| compound | system | functional | remark | result |
|---|---|---|---|---|
| W in place of one Ru atom in the top plane of the Al/Ru-terminated RuAl(110) surface | - | rev-vdW-DF2 | - | height of the tungsten atom over the uppermost atoms of the pristine surface -0.29 angstrom; W offset from the lattice site 0.27 angstrom; W–Ru NN distance 2.51 angstrom; W–Al NN distance 2.62 angstrom; Bader effective charge of W -0.15 e; greatest distance moved by a host atom 0.29 angstrom |
| one tungsten atom incorporated in MnP-type RhSi at the silicon lattice site 1.4 Å below the (011) surface terminated by silicon | axes b < a < c | rev-vdW-DF2 | a whole plane shifted sideways, so it may depend on the slab's size | height of the tungsten atom over the uppermost atoms of the pristine surface -1.44 angstrom; W offset from the lattice site 0.40 angstrom; W–Rh NN distance 2.45 angstrom; W–Si NN distance 2.68 angstrom; Bader effective charge of W 0.99 e; greatest distance moved by a host atom 0.50 angstrom |
| W_Sc defect 0.2 Å beneath the Al/Sc-terminated (111) surface of Al3Sc | - | rev-vdW-DF2 | - | height of the tungsten atom over the uppermost atoms of the pristine surface -0.55 angstrom; W offset from the lattice site 0.31 angstrom; W–Al NN distance 2.62 angstrom; Bader effective charge of W -2.08 e; greatest distance moved by a host atom 0.10 angstrom |
| W in place of one Ti atom 1.8 Å below the Si-terminated C54-TiSi2(111) surface | axes a < b < c | rev-vdW-DF2 | the clean surface is partly reconstructed | height of the tungsten atom over the uppermost atoms of the pristine surface -1.93 angstrom; W offset from the lattice site 0.18 angstrom; W–Si NN distance 2.55 angstrom; Bader effective charge of W 0.14 e; greatest distance moved by a host atom 0.22 angstrom |
| W_Cu defect 2.1 Å below the Cu(111) surface | - | rev-vdW-DF2 | - | height of the tungsten atom over the uppermost atoms of the pristine surface -1.97 angstrom; W offset from the lattice site 0.09 angstrom; W–Cu NN distance 2.56 angstrom; Bader effective charge of W 0.53 e; greatest distance moved by a host atom 0.11 angstrom |
| Al-terminated θ-CuAl2(001) with one Cu atom 3.5 Å below the surface replaced by W | - | rev-vdW-DF2 | - | height of the tungsten atom over the uppermost atoms of the pristine surface -3.17 angstrom; W offset from the lattice site 0.30 angstrom; W–Al NN distance 2.54 angstrom; W–Cu NN distance 2.69 angstrom; Bader effective charge of W -2.84 e; greatest distance moved by a host atom 1.05 angstrom |
| W_Mo defect 2.1 Å below the Mo(110) surface | - | rev-vdW-DF2 | - | height of the tungsten atom over the uppermost atoms of the pristine surface -2.13 angstrom; W offset from the lattice site 0.00 angstrom; W–Mo NN distance 2.66 angstrom; Bader effective charge of W -0.07 e; greatest distance moved by a host atom 0.02 angstrom |
| W substituting for one Al atom in the top layer of Al/Ni-terminated NiAl(110) | - | rev-vdW-DF2 | - | height of the tungsten atom over the uppermost atoms of the pristine surface -0.05 angstrom; W offset from the lattice site 0.05 angstrom; W–Ni NN distance 2.48 angstrom; W–Al NN distance 2.85 angstrom; Bader effective charge of W 0.30 e; greatest distance moved by a host atom 0.07 angstrom |
| W incorporated at one Si lattice site in the surface plane of CoSi(100) with mixed Co–Si termination | - | rev-vdW-DF2 | - | height of the tungsten atom over the uppermost atoms of the pristine surface 0.12 angstrom; W offset from the lattice site 0.17 angstrom; W–Co NN distance 2.38 angstrom; W–Si NN distance 2.67 angstrom; Bader effective charge of W 0.54 e; greatest distance moved by a host atom 0.10 angstrom |
| W in place of one Ni atom 0.7 Å below the Ni-terminated δ-Ni2Si(100) surface | axes b < a < c | rev-vdW-DF2 | - | height of the tungsten atom over the uppermost atoms of the pristine surface -0.75 angstrom; W offset from the lattice site 0.54 angstrom; W–Ni NN distance 2.40 angstrom; W–Si NN distance 2.46 angstrom; Bader effective charge of W 0.43 e; greatest distance moved by a host atom 1.16 angstrom |
| W in place of one Si atom 0.5 Å below the Si-terminated tetragonal WSi2(112) surface | - | rev-vdW-DF2 | - | height of the tungsten atom over the uppermost atoms of the pristine surface -0.06 angstrom; W offset from the lattice site 0.51 angstrom; W–Si NN distance 2.45 angstrom; distance between W and its nearest W neighbour 2.66 angstrom; Bader effective charge of W 0.07 e; greatest distance moved by a host atom 0.38 angstrom |
| W_Si defect 3.3 Å beneath the Ni/Si-terminated (010) surface of NiSi | axes b < a < c | rev-vdW-DF2 | - | height of the tungsten atom over the uppermost atoms of the pristine surface -2.96 angstrom; W offset from the lattice site 0.64 angstrom; W–Ni NN distance 2.46 angstrom; W–Si NN distance 2.49 angstrom; Bader effective charge of W 0.51 e; greatest distance moved by a host atom 1.00 angstrom |